Crystal & Symmetry & Method & Surface energy per unit area [J m⁻²] \\
\hline
(110) CrW2N3 surface & Cmcm, No. 63 & r2SCAN & 1.9 \\